DFT results

- Si(111), with one H on each top Si atom, etch step (*Si)3Si• + BCl3(g) → (*Si)3SiCl + BCl2(g) (the dangling bond taking Cl from BCl3), 1.15 nm² cell: r²SCAN+rVV10 Si-Cl distance at the transition state (a bond that the reaction forms) 2.19 Å, scissile Cl–B bond length in the transition structure 2.25 Å
- α-cristobalite SiO2(101) at a single-silanol coverage of 4.9 groups/nm², etch step (*CH2)SiF2(CH3) + HCl(g) → *CH3 + SiClF2(CH3)(g) (HCl breaking the last Si-C back bond), 1.63 nm² slab model: r²SCAN+rVV10 Si-Cl distance at the transition state (a bond that the reaction forms) 2.71 Å, C-H distance at the transition state (a bond that the reaction forms) 1.16 Å, scissile Cl–H bond length in the transition structure 2.00 Å, scissile Si–C bond length in the transition structure 2.20 Å
- Si0.5Ge0.5(100)(2×1) with one Cl per dimer atom, etch step (*Ge)(*Si)SiCl2 + HCl(g) → (*Si)SiCl3 + *GeH (HCl breaking the Si-Ge back bond; once the site has reacted with 1 Cl2), A = 1.22 nm² per surface cell: r²SCAN+rVV10 (remark: includes the strain of a crowded layer; one random arrangement of the alloy) r(Si-Cl) at the TS, bond formed 2.30 Å, r(Ge-H) at the TS, bond formed 1.82 Å, Cl-H separation at the saddle point (bond broken in the reaction) 1.73 Å, Si-Ge separation at the saddle point (bond broken in the reaction) 2.64 Å, lower limit of the imaginary vibrational frequency at the transition state 839 cm-1